Simulation summary

## LuNbO8Si2 (I-4, No. 82), V_Lu⁰ center, 60-atom cell
WC results
net spin moment of the cell: 3 μB
largest spin moment on one atom: 0.341 μB